Calculated properties

When WZr2MoSe8 (Pmm2) is calculated with rev-vdW-DF2, the formation energy is -0.8 eV per atom. We ran LDA on TiGeSi (C2/c) and found that its formation energy is -0.6 eV per atom. We ran PET-OMAD-S (machine-learned potential) on Pb4SnSeTe4 (R3m) and found that its formation energy is -0.4 eV per atom. We ran r²SCAN on YNbO4 (P2/c) (remark: doubtful: it includes the strain energy of another functional's geometry) and found that its formation energy is -3.4 eV per atom. When Fe3Ni4 (R-3m) is calculated with MACE-MPA-0 (machine-learned potential), the formation energy is 0.0 eV per atom. When ordered InP0.5Sb0.5 (R-3m) is calculated with r²SCAN (remark: doubtful: it includes the strain energy of another functional's geometry), the formation energy is -0.1 eV per atom. We ran PBEsol on a two-dimensional structure of ordered GaTe0.25Se0.75 and found that its formation energy is -0.5 eV per atom. We ran MACE-MPA-0 (machine-learned potential) on In6Ga2Te7S (Amm2) and found that its formation energy is -0.3 eV per atom. When SnGe2S2O4 (P1) is calculated with PBEsol, the formation energy is -1.1 eV per atom. When NaLiSc2F8 (P2/m) is calculated with PBE, the formation energy is -3.5 eV per atom. When Rh3Pt (Pm-3m) is calculated with AM05 (remark: doubtful: it includes the strain energy of another functional's geometry), the formation energy is 0.0 eV per atom. When AlGa3N4 (Cm) is calculated with PET-OMat-S (machine-learned potential), the formation energy is -0.8 eV per atom. When In3GaTe2Se2 (Cm) is calculated with LDA, the formation energy is -0.4 eV per atom. When InAlPAs (P3m1) is calculated with PET-MAD-S 1.6 (machine-learned potential), the formation energy is -0.5 eV per atom. We ran vdW-DF-C09 on Sr4Ca4Sn3Ge (Pm) and found that its formation energy is -0.8 eV per atom. We ran PET-OMAD-S (machine-learned potential) on ZrTaC2 (P4/mmm) and found that its formation energy is -0.9 eV per atom. We ran revTPSS on LaY2AlO6 (R3) (remark: doubtful: it includes the strain energy of another functional's geometry) and found that its formation energy is -3.3 eV per atom. We ran SCAN on Sr2ZrSnO6 (I4/m) and found that its formation energy is -3.1 eV per atom. We ran MACE-MPA-0+D3(BJ) (machine-learned potential) on BaSrTi2O6 (I4mm) and found that its formation energy is -3.3 eV per atom. When Pb4Hf2TiSnO12 (Imm2) is calculated with SCAN (remark: doubtful: it includes the strain energy of another functional's geometry), the formation energy is -2.5 eV per atom. When La2InScO6 (R3) is calculated with LDA (remark: doubtful: it includes the strain energy of another functional's geometry), the formation energy is -3.4 eV per atom. We ran LDA on W3MoS4TeSe3 (Pm) (remark: doubtful: it includes the strain energy of another functional's geometry) and found that its formation energy is -0.8 eV per atom. When GeSb2STe3 (R3m) is calculated with rev-vdW-DF2, the formation energy is -0.2 eV per atom. We ran PET-OMAD-S (machine-learned potential) on Sn2Si6C7Ge (P3m1) and found that its formation energy is 0.2 eV per atom.